| formula | space group | case | method | remark | result |
|---|---|---|---|---|---|
| amorphous In-Ga-Zn-O (In:Ga:Zn = 5:1:6) | - | O atom (bonded to 1 In, 1 Ga and 2 Zn; 3.57 Å from the defect) at an O vacancy (charge 0; the missing O was bonded to 2 In and 2 Zn; nearest metals Zn at 1.7 Å, In at 1.8 Å, In at 2.0 Å, Zn at 2.4 Å and Zn at 3.1 Å) | HSE06 on r2SCAN geometries | such values missed their lab check; a learned potential made the glass | NQCC C_Q for ¹⁷O -2.23 MHz |
| the reaction Ta(CH3)3Cl* + Al(CH3)2Cl2* → Ta(CH3)4Cl* + Al(CH3)Cl2* on Al-terminated Al3Ta(110) | - | - | rev-vdW-DF2 | the saddle is only one stage's, and another may be higher; DFT didn't follow the whole path | aluminum-carbon distance in the activated complex (bond being broken) 3.54 Å; Ta···C distance in the TS geometry (bond making) 2.28 Å; ν‡ (magnitude of the imaginary frequency, fixed slab) 21 cm^-1; net charge on the adsorbate at the saddle point (Bader partitioning) -2.07 e; E_ZPE(TS) − E_ZPE(IS) 0.08 eV |
| Si–O bond cleavage in Si(OCH2CH3)3-OCH2CH3 by H2O in the aqueous phase | - | 3 additional explicit water molecules, pure water, associative mechanism | PBE0-D3(BJ)/SMD//B3LYP-D4 | this method missed its lab check; the change with temperature is unreliable | lg(k/s⁻¹) per bond from Eyring theory in pure H2O at 80 °C -3.4; lg(k/s⁻¹) per bond from Eyring theory in pure H2O at 160 °C -2.3 |
| gaseous Cu(OH)(Me-amd)⁻ | - | singlet, rearranged, anion of: (N,N'-dimethylacetamidinato)(hydroxo)copper | ωB97X-D3(BJ) | - | Cu partial atomic charge (Hirshfeld) 0.23 e |
| hydroxyl-covered (0001) face of alpha-Al2O3 bearing 15.3 bridged OH groups per square nanometre | - | C atom (bonded to 2 H, C and Zn; one of 2 alike) of intact adsorbed ZnEt2, adsorption density 0.73 nm⁻² | r2SCAN on r2SCAN+rVV10 geometries | - | ground-state Bader charge of C -0.30 e; Bader charge on core-ionised C, counting the hole's positive charge -1.13 e; adsorbate's uptake of Bader electrons in response to core ionisation (overstates the charge transfer) 0.10 |
| Al(CH3)2 adsorbed on Al-terminated RuAl(100) | - | - | r2SCAN+rVV10//rev-vdW-DF2 | the same calculation in rev-vdW-DF2 missed its lab check | formation energy w.r.t. Al(s) + CH4(g) + H2(g) 0.88 eV |
| anatase TiO2 with 1 Sc for Ti and 1 Ta for Ti in 16 formula units | - | lowest arrangement found, stress-free, space group Pmm2, the ideal anatase cell's axes a ≤ b | r2SCAN+rVV10 | not checked against measurements; includes local shifts around the defects | average Ti polar off-centering along a 0.000 Å; avg. Ti polar shift ∥ b 0.000 Å; site-averaged Ti polar displacement δc 0.001 Å; P_ionic from formal oxidation states 0.3 μC/cm2 |
| aqueous [Cu(OH)3(H2O)2]⁻ | - | square pyramidal, doublet | ωB97M-V/SMD//B3LYP-D4 with 12 explicit outer waters | - | summed IAO partial charge of the outer waters -0.43 e |
| Si0.5Ge0.5(100)-(2×1) surface, each dimer atom capped by one H | - | etch step H(g) → H (on its neighbour Si), with the surface's Ge-Si parted (the first reaction of H• near the Ge-Si back bond of (*Si)2(*SiH)GeH), at a site where one Si atom starts bonded to Si at 2.35, Ge at 2.38, Ge at 2.40, Ge at 2.41 Å, 1.22 nm² cell | r2SCAN+rVV10 | not checked against measurements; one random arrangement of the alloy | reaction energy relative to the separated reactants -1.19 eV |
| BiPd | #194 | - | RPBE | not checked against measurements | aa component of the squared intraband plasma frequency, (ħω_p,aa)² 47.2 eV²; squared Drude plasma frequency (ħω_p)² along c 38.2 eV² |
| 2H-MoTe2 (space group P63/mmc) doped with 1.6×10²¹ cm⁻³ niobium occupying 12.5% of the molybdenum sites | - | periodically doped bulk layered solid, neutral dopants, cell held at the pristine r2SCAN+rVV10 size and shape, no spin-orbit interaction | LAK on r2SCAN+rVV10 geometries | the same calculation in HSE06 missed its lab check; the sampled k-points may miss some valleys | optical effective mass for the same hole doping modelled by a uniform neutralising background instead of dopants 1.41 m_e; unscreened plasma energy of the undoped host at the same hole concentration with a jellium background 1.26 eV |
| Sb adatom on a free-standing 1H-TaS2 monolayer containing a single top-layer S vacancy | - | - | rev-vdW-DF2 | not checked against measurements | ΔE‡ for downward passage through the sheet, relative to the landing site on the upper face 3.98 eV; Eb(bottom→top) through the sheet, referenced to the landing site 2.88 eV |
| monoclinic HfO2 | #14 | complex of O-site C and Hf-site Si (CO–SiHf), charge +3, spin 1/2, on the O site with 3 Hf at a mean 2.08 Å, about C1 symmetry, nucleus: Hf with 7 O at 2.04 to 2.42 Å, 3.2 Å from the atom with the most spin | DD-PBE0 on HSE06 geometries | the isotropic part lacks core polarization | Hf-177 isotropic HFCC 42.3 MHz; axial part (A∥ − A_iso)/2 of the ¹⁷⁷Hf hyperfine tensor 2.75 MHz |
| amorphous form of Ga2O3 | - | Ga atom (bonded to 5 O; 3.81 Å from the defect) at interstitial H (charge +1; as a hydroxyl; nearest metals Ga at 2.5 Å, Ga at 2.6 Å, Ga at 2.9 Å, Ga at 3.0 Å and Ga at 3.3 Å) | HSE06 on r2SCAN geometries | such values missed their lab check; a learned potential made the glass | ⁷¹Ga quadrupole coupling constant (C_Q) 16.2 MHz |
| amorphous In-Ga-Zn-O (In:Ga:Zn = 4:1:1) | - | O atom (neighbours Ga at 1.85 Å (which has 4 O), In at 2.16 Å (6 O), In at 2.16 Å (5 O); 2.09 Å from the defect) at an O vacancy (charge +2; the missing O was bonded to 2 In and 1 Ga; nearest metals In at 2.1 Å, In at 2.2 Å, Ga at 2.2 Å, In at 3.2 Å and In at 3.9 Å), broadened by 1 eV, energy scale aligned to the experimental peak of ZnO | r2SCAN with a full core hole | such values missed their lab check; a learned potential made the glass | O K-edge onset energy (σ = 0.25 Mb) 531.86 eV; O K-edge XAS centroid (528–548 eV) 538.16 eV; energy of the 1st of 4 peaks in the oxygen K-edge X-ray absorption spectrum 533.5 eV; O K-edge XAS peak position (peak 2 of 4) 536.2 eV; E_peak (O K-edge absorption, peak 3 of 4) 538.2 eV; O K-edge XAS peak position (4th of 4 peaks) 543.1 eV |
| amorphous SiO2 with 4.1 OH per nm², carrying the product of O-H* + Ru(C6H6)(chd) → O-Ru(C6H6)(chd·H)* | - | H2 adsorbed, surface cell area 1.45 nm² | HSE06-D3(BJ)//r2SCAN+rVV10 | not checked against measurements; one patch of a glass that a learned potential made; the precursor's own reaction is doubtful; the reference surface relaxed to a lower form; the slab has a lower form | molecular ΔE_ads (negative for binding) -0.10 eV |
| HfSiO4 | #141 | Hf-site Ti (TiHf), net charge 0 e | r2SCAN meta-GGA | such values missed their lab check, which had only other elements | ΔEB(Hf 4f) w.r.t. perfect bulk (initial-state approx., 1 atom, 3.6 Å from defect center) -0.04 eV |
| gas-phase dissociation SiPh → Si + Ph | - | - | B2GP-PLYP-D3(BJ)//ωB97X-D3(BJ) | not checked against measurements | BDE(0 K) 3.60 eV |
| hydroxylated monoclinic ZrO2(-111), with 4.5 bridging OH per nm² | - | C atom (in C5H6OZr; bonded to H, 2 C and Zr; one of 5 alike) of the adsorbed product of the step (O)2Zr(C5H5)(NMe2)* + H2O → (O)2Zr(C5H5)(OH)* + HNMe2 (earlier: ZrCp(NMe2)3 binds at O-H and loses NMe2 as HNMe2, then the grafted group loses NMe2 as HNMe2 to another O-H), coverage 0.75 per nm² | HSE06 ΔSCF on r2SCAN+rVV10 geometries | its lab check passed, but had no case like this; the product may have lower forms | binding energy Eb of the carbon 1s level with respect to the vacuum level of the surface without adsorbates (calibrated to one measured line) 289.37 eV |
| NH2 adlayer on the Ni/Si-terminated NiSi(010) surface (b < a < c) | - | supercell area of 1.16 nm² | r2SCAN+rVV10//rev-vdW-DF2 | not checked against measurements; the surface itself rearranges | E_f per adsorbate at 12.1 nm⁻² (average, referenced to NH3(g) and H2(g)) -0.51 eV |
| one Cl atom replacing one O atom in a-InGaZnO4 cooled at a rate of 270 K ps⁻¹ | - | fourfold-coordinated O site, originally 1.83 Å from Ga, 2.02 Å from Zn, 2.14 and 2.21 Å from two In | HSE06 (relaxed in HSE06) | a learned potential made the glass; not checked against measurements; one site in one model | reaction energy ΔE for V_O (charge 0) + ½Cl2 → filled site (charge +1) with EF at the conduction band minimum (negative if favourable) -0.98 eV; reaction energy ΔE for V_O (charge +2) + ½Cl2 → filled site (charge +1) with EF at the conduction band minimum (negative if favourable) -1.42 eV |
| substrate-free ultrathin film of anatase-type TiO2 (parent space group I41/amd, (001) orientation, 6 cation layers) | - | 2×2 cell, with 3 × (O replaced by 2 F) on each face per 57 Å² cell | PBEsol on r2SCAN+rVV10 geometries | not checked against measurements | surface energy per unit area (mean of both faces, relative to the crystal and free HF and H2O at 0 K) -0.4 J/m²; E_sub per substitution of 2 F for one O on the pristine slab, using HF and producing H2O (negative when energetically favoured) -1.761 eV; magnitude of the vacuum-level offset between the two faces 0.00 eV |
| amorphous In-Ga-Zn-O (In:Ga:Zn = 1:1:2) | - | O atom (neighbours Ga at 1.87 Å (which has 4 O), Zn at 1.96 Å (4 O), Zn at 1.99 Å (4 O), Zn at 2.12 Å (4 O); 3.94 Å from the defect) at an O vacancy (charge +2; the missing O was bonded to 2 In and 2 Zn; nearest metals In at 2.0 Å, Zn at 2.4 Å, In at 2.5 Å, Zn at 3.2 Å and Zn at 3.3 Å) | LAK with a full core hole on r2SCAN geometries | such values missed their lab check; a learned potential made the glass; includes a lasting rearrangement of the glass | O K-edge NEXAFS onset shift referenced to the same atom without the defect 0.27 eV; shift of the intensity-weighted mean energy of the O K-edge absorption vs. the same atom with the defect absent -0.21 eV |
| SiH3F adsorption on Ni-terminated δ-Ni2Si(100), axes ordered b < a < c | - | - | detailed balance with unit sticking on r2SCAN+rVV10//rev-vdW-DF2 | the same calculation in rev-vdW-DF2 missed its lab check on binding energies | base-10 logarithm of the desorption rate constant in s⁻¹ at 200 °C -6.0; base-10 logarithm of the desorption rate constant in s⁻¹ at 300 °C -2.1; base-10 logarithm of the desorption rate constant in s⁻¹ at 400 °C 0.6 |
| clean Si(100)-p(2×2) surface with asymmetric dimers | - | Si atom (bonded to 4 O) of intact adsorbed Si(OEt)4, adsorption density 0.85 nm⁻² | r2SCAN+rVV10 | at best metastable, as a reacted form is lower | min. Si-O bond distance 1.60 Å; distance from Si to its farthest bonded O neighbor 1.72 Å; vertical position with respect to the top non-H surface atom prior to adsorption 2.7 Å |
| the reaction NH2NH* → NH2* + NH* on W(110) | - | - | rev-vdW-DF2 | this method missed its lab check | activation barrier relative to the adsorbed reactant 0.39 eV |
| perovskite-structured CaZrO3 | - | (111)-oriented film under 0% biaxial strain, space group P21/c, pseudocubic axes with a ≤ b ≤ c, single domain, 0 K, constant strain | DFT-LDA | not checked against measurements | out-of-plane εr between E = −1 and +1 MV/cm 38.1; out-of-plane ΔP at 1 MV/cm 3.29 μC/cm2; stored energy density at an out-of-plane field of 1 MV/cm 1.64 J/cm³ |
| CH3* → CH2* + H* on Pt(111) | - | - | rev-vdW-DF2 | - | carbon-hydrogen distance in the activated complex (bond being broken) 1.54 Å; ν‡ (magnitude of the imaginary frequency, fixed slab) 755 cm^-1; net charge on the adsorbate at the saddle point (Bader partitioning) 0.03 e; E_ZPE(TS) − E_ZPE(IS) -0.12 eV |
| non-crystalline SiO2 with 1 mol of OH per 6 mol of Si (simulation cell Si36O75H6) | - | reaction Si-O + H2O → Si-OH + H-O of one molecule with one Si-O bond, attack on Si bonded to 4 O, cleaving one typical 1.62 Å bond to O that bridges 2 Si at 131° | r2SCAN+rVV10 | the glass is a bond-switching model | ΔE_ZPE (free gas + empty glass → pre-reactive complex) 0.10 eV; zero-point correction to ETS, with the free gas and the empty glass as reference 0.03 eV; ΔZPE of reaction (vs. free molecule + bare glass) 0.10 eV |
| the gas-phase ligand exchange TiCl4 + SiH2I2 → TiCl3I + SiH2ClI | - | - | ωB97X-D3(BJ) | - | ΔrS(298 K, 1 bar) 16.1 J/(mol K); ΔZPE of reaction 0.6 kJ mol⁻¹ |
| amorphous In-Ga-Zn-O (In:Ga:Zn = 2:1:2) | - | O atom (bonded to 2 In, 1 Ga and 1 Zn; 3.96 Å from the defect) at interstitial H (charge +1; as a hydroxyl; nearest metals Zn at 2.4 Å, Zn at 2.5 Å, In at 2.8 Å, Ga at 3.0 Å and In at 3.1 Å) | LAK on r2SCAN geometries | such values missed their lab check; a learned potential made the glass | NQCC C_Q for ¹⁷O 1.20 MHz |
| CaPt2Ge2 | P4/nmm | r2SCAN structure | r2SCAN with spin–orbit coupling | - | ρ₀λ product along a (constant mean free path approximation) 10.3 ×10⁻¹⁶ Ω m²; ρ₀λ product along c (constant mean free path approximation) 104 ×10⁻¹⁶ Ω m²; ρλ (constant λ, from direction-averaged σ) 14.7 ×10⁻¹⁶ Ω m² |